crystal  theory  density of states within about 0.4 eV of the Fermi level [states/eV per atom]  spin polarisation near the Fermi level [%]  largest spin moment on one atom [μB]  expt.
perovskite SrFeO3  DFT-PBEsol  0.238  -33.64  2.713  ordered moment 2.7 μB (perovskite, for Fe, 77 K, helical spin structure)